[WC] PbBaN2C2S2Cl2 (Pm), ε_[010] = -2.4%, uniaxial (remark: doubtful): harmonic average of the effective mass of holes over crystal directions = 0.937 m_e